{"formula": "Si(111):H with one H per top Si", "case": "etch step Br2(g) → Br (on a further H) + Br (on a further Si), with the surface's Si-Si and Si-H parted, which frees HBr (the first reaction of Br2 near the Si-Si back bond of (*Si)2SiBr2; once the site has reacted with 1 HBr), 1.15 nm² surface cell", "xc": "r²SCAN+rVV10", "remark": "not checked against measurements", "energy of adsorption before the reaction step (negative if bound) [eV]": -0.41, "energy of the product relative to the separated reactants [eV]": -0.09}
{"formula": "amorphous SiO2 with 1.4 free OH per nm²", "case": "etch step (*O)3Si(OH) + HCl(g) → (*O)3SiCl + H2O(g) (HCl replacing OH), at the Si that starts bonded to O at 1.62, O at 1.64, O at 1.64 and O at 1.66 Å, whose 1.62 Å bond breaks, 1.45 nm² cell", "xc": "HSE06-D3(BJ)//r²SCAN+rVV10 with a CCSD(T) cluster correction", "remark": "not checked against measurements; one patch of a glass that a learned potential made; one site of one small amorphous model; the surface is metastable, as it has a lower form", "energy change on adsorption of the intact reactant (negative if bound) [eV]": -0.38}